Relaxed structures from a DFT study of Si on La's site next to Sr on La's site in La2O3 (P-3m1)

They can include metastable forms, forms that only their symmetry keeps from distorting, and reference structures, such as a clean host or a free molecule. Many lattices were held, and may come from another functional. Learned potentials proposed many of the starting structures, and made any amorphous part.

A supercell with the defect (46 La, 72 O, 1 Si and 1 Sr atoms, charge +1, net moment 1 μB), relaxed in HSE06:
120
Lattice="0 13.6321 0 11.8057 -6.816 0 0 -6.816 -12.254" pbc="T T T"
O 7.849 -6.811 -12.248
O 9.87 -3.405 -12.247
O 7.904 -0.01 -12.245
O 5.885 3.423 -12.236
O 4.307 -6.96 -12.121
O 2.018 -3.237 -12.139
O 11.446 -0.201 -12.122
La 11.782 -11.424 -10.78
La 9.881 -7.957 -10.751
La 3.97 -4.647 -10.765
La 1.949 5.69 -10.769
La 5.939 -7.968 -10.705
La 7.867 -4.588 -10.713
La 11.749 -4.491 -10.726
La 5.861 -1.148 -10.74
La 9.791 -1.136 -10.708
La 1.955 -1.035 -10.733
La 7.877 2.233 -10.728
La 3.99 2.322 -10.747
O 3.893 -2.329 -10.151
O 1.959 1.224 -10.156
O 7.964 -9.147 -10.107
O 1.963 -5.688 -10.146
O 9.846 -5.682 -10.084
O 0.027 -2.3 -10.125
O 7.778 -2.334 -10.099
O 5.908 1.124 -10.11
O 3.914 4.539 -10.062
O 5.933 -5.675 -10.004
O 9.82 1.167 -10.021
O 0 4.53 -10.027
O 1.988 -1.077 -8.358
O 9.851 -7.95 -8.336
O 0.014 -4.571 -8.31
O 3.928 -4.586 -8.303
O 7.867 -4.564 -8.269
O 5.854 -1.14 -8.325
O 3.959 2.265 -8.335
O 7.861 2.266 -8.262
O 1.954 5.711 -8.329
O 5.958 -7.969 -8.229
O 11.79 -4.534 -8.249
O 9.789 -1.121 -8.24
La 0.014 -2.273 -7.683
La 3.917 -2.316 -7.699
La 5.905 1.119 -7.653
La 1.981 1.176 -7.696
La 3.914 4.56 -7.658
La 1.956 7.937 -7.65
La 5.897 -5.69 -7.608
La 9.825 -5.695 -7.636
La 7.839 -2.298 -7.625
La 11.796 -2.23 -7.648
La 9.856 1.157 -7.62
La 7.926 4.531 -7.645
O 0.036 -0.118 -6.175
O 2.093 3.464 -6.188
O 7.972 -6.802 -6.068
O 9.734 -3.376 -6.134
O 1.974 -3.305 -6.135
O 5.799 -3.344 -6.109
O 3.867 0.071 -6.103
O 5.844 3.342 -6.058
O 9.915 3.445 -6.128
O 0.031 6.79 -6.119
O 3.93 6.766 -6.092
O 7.74 0.01 -6.049
Sr 11.771 -4.498 -4.839
La 1.945 -1.104 -4.742
La 3.944 2.302 -4.733
La 9.865 -7.929 -4.591
La 3.947 -4.484 -4.558
La 9.839 -1.157 -4.591
La 5.889 -1.131 -4.593
La 7.813 2.244 -4.568
La 11.799 2.319 -4.56
La 1.97 5.678 -4.589
La 5.9 5.678 -4.592
La 7.951 -4.567 -4.55
O 9.837 1.143 -3.959
O 1.92 1.199 -3.976
O 7.863 4.53 -3.963
O 9.915 -5.661 -3.852
O 7.866 -2.285 -3.928
O 11.8 -2.277 -3.897
O 3.828 -2.198 -3.871
O 5.8 1.177 -3.867
O 3.958 4.482 -3.87
O 1.972 7.979 -3.943
O 5.908 7.967 -3.948
O 0.103 11.416 -3.856
Si 1.987 1.188 -2.309
O 5.925 -1.161 -2.202
O 9.811 5.648 -2.201
O 1.981 5.695 -2.158
O 5.9 5.679 -2.155
O 7.906 -4.565 -2.118
O 9.845 -1.144 -2.15
O 7.846 2.252 -2.149
O 11.802 2.305 -2.137
O 3.942 9.143 -2.127
O 1.989 -0.44 -1.998
O 3.414 1.988 -2.022
O 0.668 2.027 -1.787
La 0.005 4.545 -1.551
La 9.927 -5.731 -1.483
La 7.868 -2.283 -1.517
La 3.925 -2.149 -1.47
La 5.835 1.087 -1.467
La 9.832 1.148 -1.52
La 3.949 4.549 -1.508
La 7.875 4.531 -1.531
La 11.803 4.642 -1.457
La 1.97 7.98 -1.531
La 5.914 7.97 -1.516
O 10.02 -3.508 -0.121
O 5.737 3.298 -0.123
O 1.954 10.475 -0.115
O 0.013 6.77 -0.018
O 3.928 6.766 -0.022
